Calculated properties

Within DFT (r2SCAN), Ag8Zn4Sc3NbF28 in P1 is found to have a K0 of 50 GPa.

Within r²SCAN+rVV10, monoclinic S3SbSc4 in C2/m is found to have a K0 of 95 GPa.

Within r²SCAN+rVV10, tetragonal Te4V in P4/mcc is found to have a K0 of 36 GPa.

hexagonal AlTe2Zr6 in P-62m was studied in DFT-PBEsol, where its K0 equals 118 GPa.